Crystal	Case	Functional	Remark	TS energy relative to separated reactants [eV]	Surface reaction barrier starting from the adsorbed state [eV]	Transition-state energy difference between the inhibited and uninhibited surfaces (inhibited − uninhibited, each at its best site) [eV]	ΔE_rxn (separated reactants → adsorbed products) [eV]
amorphous SiO₂ with 4.1 OH/nm²	reaction O-H* + RuO4 → O-RuO3(OH)* at a full inhibitor layer of acetic acid (bound by AcOH + OH* → C2H3O2* + H2O; 3.4 per nm²), surface cell area 1.45 nm²	rev-vdW-DF2//r2SCAN+rVV10	not checked against measurements; one patch of a glass that a learned potential made; the slab has a lower form	1.36	1.79	0.65	1.22